Calculated properties

TaWC2 (space group C2/m, monoclinic), (010)-oriented surface, 7.8 Å film; DFT-PBEsol; specific surface energy: 3.15 J m⁻²
InTe (space group I4/mcm, tetragonal), (101)-oriented surface, 8.1 Å film; HSEsol; IP: 4.57 eV